Computed values

Compound, Symmetry, Functional, Lowest zone-centre optic mode frequency (negative when imaginary) [cm^-1]
trigonal Au2 Ca1 Pb2 Sc1, No. 164, PET-OMat-S (machine-learned potential), 42.57